At the PBEsol on rescaled r2SCAN geometries level, I at a vacancy trap on the Al sublattice of RuAl (ruthenium aluminide) (space group Pm-3m, No. 221) (remark: not checked against measurements; the lowest interstitial has a host atom off its site, which may take a high barrier to reach; the small cell strains the interstitial, raising its energy; the lone vacancy reconstructs, with one Ru atom moved from its own site to a site of Al) shows a log10 of the vacancies per host atom needed to trap half of the I (100 °C) of -117.4, a log10 of the vacancies per host atom needed to trap half of the I (400 °C) of -64.3 and a log10 of the vacancies per host atom needed to trap half of the I (800 °C) of -39.7.